DFT results

InBNP in P3m1, at 7.5 GPa by r2SCAN => lowest zone-centre optic mode frequency (negative when imaginary) 131.2 cm⁻¹
ZnNbF6 in P312 by SevenNet-l3i5 (machine-learned potential) => lowest zone-centre optic mode frequency (negative when imaginary) 86.83 cm⁻¹
SrPtCu in P-6m2 by PBEsol => K0 74 GPa
MgCdSeS in Pmm2 by LDA => cell volume per atom 19.5 Å³/atom